Computed values

Experiment gives Co (β (HCP), P63/mmc) a mean surface energy of 2.1 J/m². At the r2SCAN level, the (10-11) surface of hcp Co [P63/mmc] shows a surface energy of 2.46 J/m2.
According to r2SCAN, a (102̄)-oriented surface of monoclinic Ti₆CN₃ [P2₁/m, #11] has a work function of 4.44 eV.
According to r2SCAN+D4, trigonal SiSbH [P3̄m1, #164] has a shear modulus of 18 GPa and a Young's modulus of 42 GPa.
According to PET-MAD, tetragonal NbTaC₂ [I4₁/amd, #141] (temperature: 1600) has a difference between the largest and the smallest expansion along the cell's axes, from 300 K to 1600 K, in dynamics under a universal potential of 0.3 10⁻⁶/K.
According to r2SCAN, a (112)-oriented surface of monoclinic GaScPr₂O₆ [P2₁/c, #14] has a surface energy of 1.29 J/m2.
At the r2SCAN+rVV10 level, triclinic Al₂Ga₂Ge₉SiO₂₆ [P1̄, #2] shows a net moment of 0.00 μB/atom.
At the HSE06 level, rhombohedral PrNaTe₂ [R3̄m, #166] (remark: 4f levels left out) shows a calculated least direct gap of 2.70 eV and a calculated band gap with spin-orbit coupling of 1.43 eV.
At the r2SCAN+rVV10 level, a (0001)-oriented surface of rhombohedral Ti₃C₂O₂ [R3̄m, #166] shows a surface energy of 0.20 J/m2.
According to r2SCAN, tetragonal Ga₂CaSiAs₄ [I4̄2m, #121] has a calculated band gap of 0.35 eV.
At the r2SCAN level, a (101̄2)-oriented surface of trigonal Ta₉Cr₃S₁₆ [P3̄m1, #164] shows a surface energy of 1.10 J/m2.
At the HSE06 level, trigonal Al₄HfC₄ [P3̄m1, #164] shows a calculated least direct gap of 1.38 eV, a calculated band gap with spin-orbit coupling of 0.48 eV, a density of 5.30 g/cm³ and an energy above competing phases of 17 meV/atom.
At the HSE06+D3 level, wurtzite CdTe [P63mc] shows a net moment of 0.00 μB/atom.